Computed values

With r2SCAN+rVV10, we obtain for an isolated slab with 8 metal-atom layers built from bulk ferroelectric Pca21 HfO$_2$ in the (110) orientation (polar axis c, with 1 HCl taken up on each face per 36 Å² cell) (remark: not checked against measurements; sensitive to the arrangement of H; the k-mesh can miss a band edge) an ionisation energy (mean of both faces) of 7.88 eV, an electron affinity (mean of both faces) of 3.11 eV and a computed band gap (counting any surface states) of 4.8 eV.